Calculated properties

rev-vdW-DF2 gives the band of the rock of CH3 bonded to N (mixed with the N-C stretch of CH3 bonded to N; antisymmetric deformation of CH3 bonded to N; the highest in wavenumber of 3 such; one mode per cell) at the reacting site after the step O-Hf(C5H5)(NMe2)2* → O-HfH(C5H5)(NMe2)* + MeN=CH2 (earlier: HfCp(NMe2)3 binds at O-H and loses NMe2 as HNMe2) on (101) surface of α-cristobalite SiO₂ with 4.9 Q³ silanols/nm² (1.6 nm² supercell) (remark: such values missed their lab check in r2SCAN+rVV10; the product may have lower forms) a harmonic frequency of 1247 cm-1.